Calculated properties

* NiSeO₄ (Cmcm): r²SCAN+rVV10 highest hole effective mass in any crystal direction 19.18 m_0, splitting between the top two valence bands at the VBM 0.37 eV, minimum interband spacing to the next-higher band over near-edge electron states 0.41 eV, smallest separation ΔE_min to the next band for near-edge hole states 0.25 eV
* LiMnP (R-3m): r²SCAN highest hole effective mass in any crystal direction 3.47 m_0, splitting between the top two valence bands at the VBM 0.15 eV, minimum interband spacing to the next-higher band over near-edge electron states 0.34 eV, smallest separation ΔE_min to the next band for near-edge hole states 0.00 eV
* K2AgAsCl6 (Fm-3m): r²SCAN+rVV10 highest hole effective mass in any crystal direction 0.38 m_0, splitting between the top two valence bands at the VBM 1.12 eV, minimum interband spacing to the next-higher band over near-edge electron states 2.14 eV, smallest separation ΔE_min to the next band for near-edge hole states 1.02 eV, max(m_e*, m_h*) over all directions 0.38 m_0, heavier of the conduction- and valence-band DOS masses 1.00 m_0
* AgMgInI6 (R3): r²SCAN highest hole effective mass in any crystal direction 3.30 m_0, splitting between the top two valence bands at the VBM 0.29 eV, minimum interband spacing to the next-higher band over near-edge electron states 2.22 eV, smallest separation ΔE_min to the next band for near-edge hole states 0.00 eV, average in-plane hole effective mass (r2SCAN) 2.62 m_0
* AlPS4 (P222): r²SCAN highest hole effective mass in any crystal direction 4.39 m_0, splitting between the top two valence bands at the VBM 0.80 eV, minimum interband spacing to the next-higher band over near-edge electron states 0.06 eV, smallest separation ΔE_min to the next band for near-edge hole states 0.65 eV, limited electron density-of-states effective mass (r2SCAN) 3.18 m_0
* Sb₂(AsO₄)(PO₄) (P-1): r²SCAN highest hole effective mass in any crystal direction 3.88 m_0, splitting between the top two valence bands at the VBM 0.02 eV, minimum interband spacing to the next-higher band over near-edge electron states 0.06 eV, smallest separation ΔE_min to the next band for near-edge hole states 0.00 eV, energy of the lowest opposite-spin conduction state above the conduction band minimum 0.00 eV, energy separation between the VBM and the opposite-spin valence band edge 0.00 eV
* rock-salt SrTe (Fm-3m): r²SCAN+rVV10 highest hole effective mass in any crystal direction 0.65 m_0, splitting between the top two valence bands at the VBM 0.00 eV, minimum interband spacing to the next-higher band over near-edge electron states 2.44 eV, smallest separation ΔE_min to the next band for near-edge hole states 0.00 eV
* CsCN (R3m): r²SCAN+rVV10 highest hole effective mass in any crystal direction 6.02 m_0, splitting between the top two valence bands at the VBM 2.07 eV, minimum interband spacing to the next-higher band over near-edge electron states 0.00 eV, minimum vertical separation between the two highest valence bands near the VBM 1.58 eV
* spinel CdAl₂Se₄: r²SCAN+rVV10 highest hole effective mass in any crystal direction 0.62 m_0, splitting between the top two valence bands at the VBM 0.57 eV, minimum interband spacing to the next-higher band over near-edge electron states 0.07 eV, smallest separation ΔE_min to the next band for near-edge hole states 0.00 eV, larger of the average electron and hole effective masses 0.62 m_0
* BaO (P6₃/mmc): r²SCAN highest hole effective mass in any crystal direction 1.69 m_0, splitting between the top two valence bands at the VBM 0.53 eV, minimum interband spacing to the next-higher band over near-edge electron states 2.47 eV, smallest separation ΔE_min to the next band for near-edge hole states 0.16 eV
* Ba₂SnTeO₆ (Fm-3m): r²SCAN+rVV10 highest hole effective mass in any crystal direction 0.65 m_0, splitting between the top two valence bands at the VBM 2.32 eV, minimum interband spacing to the next-higher band over near-edge electron states 3.05 eV, smallest separation ΔE_min to the next band for near-edge hole states 2.22 eV, larger of the average electron and hole effective masses 0.65 m_0, heavier-to-lighter carrier mean effective mass ratio 2.36
* HgAsO₃ (P-31m): r²SCAN highest hole effective mass in any crystal direction 1.92 m_0, splitting between the top two valence bands at the VBM 0.94 eV, minimum interband spacing to the next-higher band over near-edge electron states 3.65 eV, smallest separation ΔE_min to the next band for near-edge hole states 0.75 eV, energy of the lowest opposite-spin conduction state above the conduction band minimum 0.00 eV, energy separation between the VBM and the opposite-spin valence band edge 0.00 eV
* CaGa₂SiO₆ (P2₁): r²SCAN (remark: or more) highest hole effective mass in any crystal direction 50 m_0
* In₂TeSe₂ (Cc): r²SCAN+rVV10 highest hole effective mass in any crystal direction 1.93 m_0, splitting between the top two valence bands at the VBM 0.09 eV, minimum interband spacing to the next-higher band over near-edge electron states 0.38 eV, smallest separation ΔE_min to the next band for near-edge hole states 0.02 eV
* MnBr₃ (R3): r²SCAN+rVV10 highest hole effective mass in any crystal direction 9.85 m_0, splitting between the top two valence bands at the VBM 0.15 eV, minimum interband spacing to the next-higher band over near-edge electron states 0.12 eV, smallest separation ΔE_min to the next band for near-edge hole states 0.00 eV
* BiAuO₂ (Cmcm): r²SCAN highest hole effective mass in any crystal direction 2.25 m_0, splitting between the top two valence bands at the VBM 0.08 eV, minimum interband spacing to the next-higher band over near-edge electron states 0.84 eV, smallest separation ΔE_min to the next band for near-edge hole states 0.00 eV, energy of the lowest opposite-spin conduction state above the conduction band minimum 0.00 eV, energy separation between the VBM and the opposite-spin valence band edge 0.00 eV
* zinc-blende CoO: r²SCAN highest hole effective mass in any crystal direction 3.32 m_0, splitting between the top two valence bands at the VBM 0.25 eV, minimum interband spacing to the next-higher band over near-edge electron states 0.54 eV, smallest separation ΔE_min to the next band for near-edge hole states 0.12 eV
* hexagonal La₂O₃ (P-3m1): r²SCAN highest hole effective mass in any crystal direction 4.37 m_0, splitting between the top two valence bands at the VBM 0.37 eV, minimum interband spacing to the next-higher band over near-edge electron states 0.80 eV, smallest separation ΔE_min to the next band for near-edge hole states 0.08 eV